Calculated properties

Calculations on tetragonal tellurium dioxide (110) covered by tetragonal silver gallium sulfide (101) with r²SCAN+rVV10 with HSE06 band edges yield a ΔE$_{v}$ (AgGaS$_{2}$ relative to TeO$_{2}$) of 0.80 eV and a ΔE$_{c}$ (AgGaS$_{2}$ relative to TeO$_{2}$) of -1.05 eV.

With r²SCAN+rVV10 with HSE06 band edges, we obtain for orthorhombic iron diphosphide (010) covered by rhombohedral RbDyS$_{2}$ (10-14) (remark: 4f levels left out) a ΔE$_{v}$ (RbDyS$_{2}$ relative to FeP$_{2}$) of -0.59 eV and a ΔE$_{c}$ (RbDyS$_{2}$ relative to FeP$_{2}$) of 0.93 eV.

Calculations on tetragonal silver gallium selenide (110) covered by tetragonal silver indium sulfide (110), lattice match 3 with r²SCAN+rVV10 with HSE06 band edges (remark: this method missed its lab check) yield a ΔE$_{v}$ (AgInS$_{2}$ relative to AgGaSe$_{2}$) of -0.45 eV and a ΔE$_{c}$ (AgInS$_{2}$ relative to AgGaSe$_{2}$) of -0.39 eV.

Calculations on P63mc InN(11-20) on I-43m Li3NbO4(100) with r²SCAN+rVV10 with HSE06 band edges yield a ΔE$_{v}$ (InN relative to Li$_{3}$NbO$_{4}$) of 1.94 eV and a ΔE$_{c}$ (InN relative to Li$_{3}$NbO$_{4}$) of -2.86 eV.

Calculations on orthorhombic magnesium niobate (100) covered by hexagonal gallium nitride (11-20) with r²SCAN+rVV10 with HSE06 band edges yield a ΔE$_{v}$ (GaN relative to MgNb$_{2}$O$_{6}$) of 1.99 eV and a ΔE$_{c}$ (GaN relative to MgNb$_{2}$O$_{6}$) of 0.01 eV.

With r²SCAN+rVV10 with HSE06 band edges, we obtain for hexagonal lithium peroxide (10-12) covered by rhombohedral Ga$_{3}$PO$_{7}$ (11-20) a ΔE$_{v}$ (Ga$_{3}$PO$_{7}$ relative to LiO) of -1.74 eV and a ΔE$_{c}$ (Ga$_{3}$PO$_{7}$ relative to LiO) of -0.63 eV.

Calculations on F-43m SiGe(110) on F-43m GaAs(110) with HSE06 (remark: not checked against measurements) yield a ΔE$_{v}$ (SiGe relative to GaAs) of 0.26 eV and a ΔE$_{c}$ (SiGe relative to GaAs) of -0.05 eV.

With r²SCAN+rVV10 with HSE06 band edges, we obtain for rhombohedral boron subphosphide (0001) covered by hexagonal aluminum nitride (10-10) a ΔE$_{v}$ (AlN relative to B$_{6}$P) of -1.36 eV and a ΔE$_{c}$ (AlN relative to B$_{6}$P) of 1.08 eV.

Calculations on tetragonal InGaAs$_{2}$ (112) [zincblende (110)] covered by cubic cadmium sulfide (110), lattice match 2 with r²SCAN+rVV10 (remark: not checked against measurements) yield a ΔE$_{v}$ (CdS relative to InGaAs$_{2}$) of -1.24 eV and a ΔE$_{c}$ (CdS relative to InGaAs$_{2}$) of 0.04 eV.

Calculations on tetragonal silver gallium sulfide (110) covered by cubic aluminum phosphide (110), lattice match 2 with r²SCAN+rVV10 (remark: this method missed its lab check) yield a ΔE$_{v}$ (AlP relative to AgGaS$_{2}$) of -0.03 eV and a ΔE$_{c}$ (AlP relative to AgGaS$_{2}$) of 0.27 eV.

Calculations on tetragonal InGaP$_{2}$ (100) [zincblende (110)] covered by monoclinic niobium pentoxide (001) with r²SCAN+rVV10 with HSE06 band edges yield a ΔE$_{v}$ (Nb$_{2}$O$_{5}$ relative to InGaP$_{2}$) of -2.88 eV and a ΔE$_{c}$ (Nb$_{2}$O$_{5}$ relative to InGaP$_{2}$) of -0.56 eV.

With r²SCAN+rVV10 with HSE06 band edges, we obtain for tetragonal germanium dioxide (100) covered by trigonal tellurium (10-10) a ΔE$_{v}$ (Te relative to GeO$_{2}$) of 4.05 eV and a ΔE$_{c}$ (Te relative to GeO$_{2}$) of 0.71 eV.

With r²SCAN+rVV10 with HSE06 band edges, we obtain for cubic nickel oxide (100) covered by tetragonal Rb$_{2}$HgO$_{2}$ (001) a ΔE$_{v}$ (Rb$_{2}$HgO$_{2}$ relative to NiO) of -0.50 eV and a ΔE$_{c}$ (Rb$_{2}$HgO$_{2}$ relative to NiO) of -1.74 eV.

Calculations on P42/nmc ZrO2(001) on Fm-3m MgO(100) with r²SCAN+rVV10 with HSE06 band edges yield a ΔE$_{v}$ (ZrO$_{2}$ relative to MgO) of -1.14 eV and a ΔE$_{c}$ (ZrO$_{2}$ relative to MgO) of -2.14 eV.

Calculations on P4/nmm LaOF(101) on Pbcn MgTe2O5(010) with r²SCAN+rVV10 with HSE06 band edges yield a ΔE$_{v}$ (LaOF relative to MgTe$_{2}$O$_{5}$) of -0.61 eV and a ΔE$_{c}$ (LaOF relative to MgTe$_{2}$O$_{5}$) of 2.52 eV.

With r²SCAN+rVV10 with HSE06 band edges, we obtain for tetragonal Cu$_{2}$HgGeS$_{4}$ (110) covered by tetragonal InGaSb$_{2}$ (100) [zincblende (110)] a ΔE$_{v}$ (InGaSb$_{2}$ relative to Cu$_{2}$HgGeS$_{4}$) of 0.58 eV and a ΔE$_{c}$ (InGaSb$_{2}$ relative to Cu$_{2}$HgGeS$_{4}$) of -0.39 eV.

With HSE06, we obtain for tetragonal AlGaAs$_{2}$ (001) [zincblende (100)] covered by tetragonal zinc tin arsenide (100), lattice match 4 (remark: not checked against measurements) a ΔE$_{v}$ (ZnSnAs$_{2}$ relative to AlGaAs$_{2}$) of 0.33 eV and a ΔE$_{c}$ (ZnSnAs$_{2}$ relative to AlGaAs$_{2}$) of -0.78 eV.

With r²SCAN+rVV10 with HSE06 band edges, we obtain for orthorhombic ScAlN$_{2}$ (010) [wurtzite (10-10)] covered by orthorhombic strontium zirconate (001) a ΔE$_{v}$ (SrZrO$_{3}$ relative to ScAlN$_{2}$) of -1.87 eV and a ΔE$_{c}$ (SrZrO$_{3}$ relative to ScAlN$_{2}$) of -0.78 eV.

With r²SCAN+rVV10 with HSE06 band edges, we obtain for P-4m2 InGaP2(112) [zincblende (110)] on P-4m2 Ga2AsP(100) [zincblende (110)], fit 3 (remark: not checked against measurements) a ΔE$_{v}$ (InGaP$_{2}$ relative to Ga$_{2}$AsP) of -0.19 eV and a ΔE$_{c}$ (InGaP$_{2}$ relative to Ga$_{2}$AsP) of -0.17 eV.

With HSE06, we obtain for tetragonal AlInP$_{2}$ (100) [zincblende (110)] covered by cubic copper(I) bromide (110), lattice match 3 (remark: this method missed its lab check) a ΔE$_{v}$ (CuBr relative to AlInP$_{2}$) of -0.50 eV and a ΔE$_{c}$ (CuBr relative to AlInP$_{2}$) of -0.50 eV.

With r²SCAN+rVV10 with HSE06 band edges, we obtain for orthorhombic strontium carbonate (101) covered by orthorhombic zirconia (100) a ΔE$_{v}$ (ZrO$_{2}$ relative to SrCO$_{3}$) of 0.38 eV and a ΔE$_{c}$ (ZrO$_{2}$ relative to SrCO$_{3}$) of -0.53 eV.

Calculations on rhombohedral indium fluoride (01-12) covered by hexagonal silver cobalt oxide (0001) with r²SCAN+rVV10 with HSE06 band edges yield a ΔE$_{v}$ (AgCoO$_{2}$ relative to InF$_{3}$) of 4.05 eV and a ΔE$_{c}$ (AgCoO$_{2}$ relative to InF$_{3}$) of 0.41 eV.

With r²SCAN+rVV10 with HSE06 band edges, we obtain for hexagonal boron nitride (0001) covered by tetragonal barium hydride iodide (001) a ΔE$_{v}$ (BaHI relative to BN) of 0.70 eV and a ΔE$_{c}$ (BaHI relative to BN) of -1.32 eV.

Calculations on tetragonal Si$_{3}$Ge (110) [diamond structure (100)] covered by tetragonal silver zinc tin sulfide (001) with r²SCAN+rVV10 with HSE06 band edges yield a ΔE$_{v}$ (Ag$_{2}$ZnSnS$_{4}$ relative to Si$_{3}$Ge) of -1.01 eV and a ΔE$_{c}$ (Ag$_{2}$ZnSnS$_{4}$ relative to Si$_{3}$Ge) of -0.51 eV.